Simulation summary

Within r²SCAN, V3Co2Ga3 [P-62m] is found to have a ρ_calc of 7.681 g/cc, a ⟨d_NN⟩ of 2.498 Å, a unit cell dimension a of 6.684 Å, a cell length c of 2.681 Å and a ⟨d_NN⟩ (V site, 12-fold coordination) of 2.614 Å.

NbFe₂ [Fd-3m, no. 227] (AFM, alternating (001) planes) was studied in GGA-PBEsol, where its ρ_calc equals 9.173 g/cc and its ⟨d_NN⟩ equals 2.486 Å.

Within r2SCAN+rVV10, Sn4TiSe8Te2 [P3m1] is found to have a ρ_calc of 5.821 g/cc, a ⟨d_NN⟩ of 2.722 Å, a unit cell dimension a of 3.830 Å, a cell length c of 31.66 Å and a ⟨d_NN⟩ (Sn site, 6-fold coordination) of 2.763 Å.

Within GGA-PBEsol, UV₂O₆ [C2/m, no. 12] is found to have a ρ_calc of 6.922 g/cc, a ⟨d_NN⟩ of 1.929 Å, a unit cell dimension a of 9.866 Å, a b of 3.677 Å, a cell length c of 6.721 Å and a ∠(a, c) of the conventional cell of 120.9 degrees.

Within GGA-PBEsol, TiV₄ [Fmmm, no. 69] is found to have a ρ_calc of 6.137 g/cc, a ⟨d_NN⟩ of 2.501 Å, a unit cell dimension a of 3.001 Å, a b of 4.337 Å, a cell length c of 20.93 Å and a V-site bond distance averaged over the first neighbor shell of 2.706 Å.

HfIr₆Sn [Cmmm, no. 65] (Cmmm-ordered) was studied in r²SCAN, where its ρ_calc equals 19.51 g/cc, its ⟨d_NN⟩ equals 2.769 Å, its unit cell dimension a equals 5.593 Å, its b equals 16.78 Å and its cell length c equals 7.894 Å.

Within rev-vdW-DF2, PdCrSe₄ [P2/m, no. 10] (AFM, alternating (010) planes) is found to have a ρ_calc of 6.541 g/cc and a ⟨d_NN⟩ of 2.489 Å.

Within r²SCAN, MnIn2Al6 [P-62c] is found to have a ρ_calc of 4.582 g/cc, a ⟨d_NN⟩ of 2.756 Å, a unit cell dimension a of 8.040 Å, a cell length c of 5.779 Å and a ⟨d_NN⟩ (In site, 9-fold coordination) of 2.905 Å.

Within r²SCAN, Hf₄C₃O [R-3m, no. 166] is found to have a ρ_calc of 12.82 g/cc, a ⟨d_NN⟩ of 2.262 Å, a unit cell dimension a of 3.282 Å, a cell length c of 31.90 Å and a ⟨d_NN⟩ (Hf site, 6-fold coordination) of 2.317 Å.

Ba₃CaSn₂O₈ [P-3m1, no. 164] was studied in HSE, where its ρ_calc equals 5.450 g/cc, its ⟨d_NN⟩ equals 2.095 Å, its unit cell dimension a equals 6.125 Å, its cell length c equals 7.667 Å and its ⟨d_NN⟩ (Sn site, 4-fold coordination) equals 1.940 Å.

ZrHf₃SSe₇ [Cm, no. 8] was studied in r2SCAN+rVV10, where its ρ_calc equals 6.712 g/cc, its ⟨d_NN⟩ equals 2.637 Å, its unit cell dimension a equals 25.54 Å, its b equals 3.744 Å, its cell length c equals 6.483 Å and its ∠(a, c) of the conventional cell equals 104.7 degrees.

MgBe₃SeTe₃ [Amm2, no. 38] was studied in HSE, where its ρ_calc equals 4.489 g/cc, its ⟨d_NN⟩ equals 2.449 Å, its unit cell dimension a equals 4.023 Å, its b equals 8.135 Å, its cell length c equals 11.60 Å and its ⟨d_NN⟩ (Be site, 4-fold coordination) equals 2.448 Å.

CaHF (calcium fluoride hydride) [P4/nmm, no. 129] was studied in HSE, where its ρ_calc equals 2.451 g/cc and its ⟨d_NN⟩ equals 2.363 Å.

Within r2SCAN+rVV10, MoPt2S6 [C2/m] is found to have a ρ_calc of 6.570 g/cc, a ⟨d_NN⟩ of 2.398 Å, a unit cell dimension a of 12.32 Å, a b of 3.481 Å, a cell length c of 8.138 Å and a ∠(a, c) of the conventional cell of 100.7 degrees.

WCo₂Ni₂Al₅ [R3m, no. 160] was studied in GGA-PBEsol, where its ρ_calc equals 7.469 g/cc, its ⟨d_NN⟩ equals 2.451 Å, its unit cell dimension a equals 4.087 Å, its cell length c equals 25.54 Å and its ⟨d_NN⟩ (W site, 8-fold coordination) equals 2.590 Å.

Within HSE, LiIBr₂ [R-3m, no. 166] is found to have a ρ_calc of 3.818 g/cc, a ⟨d_NN⟩ of 2.731 Å, a unit cell dimension a of 4.265 Å, a cell length c of 24.32 Å and a ⟨d_NN⟩ (Li site, 6-fold coordination) of 2.807 Å.